compound	symmetry	method	result
Sr₂PtO₄	I4₁/acd, #142	r2SCAN	K/μ 4.64; longitudinal sound velocity vL 4.88 km/s; shear wave velocity 2.00 km/s; mean sound speed 2.26 km/s; θ_Debye 279 K; glass limit of κ_lat 0.85 W/(m K)
BaAgF₅	C2/c, #15	r2SCAN	number of 4d electrons per silver atom in filled states 8.9; occupied Ag 4d band centre relative to the VBM -4.20 eV; number of 5p electrons per barium atom in filled states 6.0; occupied Ba 5p band centre relative to the VBM -10.19 eV; number of 2p electrons per fluorine atom in filled states 5.6; occupied F 2p band centre relative to the VBM -3.09 eV